Calculated properties

EuZrF7 in P2_1, monoclinic; r2SCAN; saturation magnetic polarisation Js: 0.48 T
Ti12InSn3 in Pmmm, orthorhombic; r2SCAN; saturation magnetic polarisation Js: 0.56 T; spin polarisation P(EF): 19 %
Sr2GdTaO6 in P21/c; r2SCAN; saturation magnetic polarisation Js: 0.57 T
NaNi4(PO4)3 in Pnnm, orthorhombic; r²SCAN+U; saturation magnetic polarisation Js: 0.20 T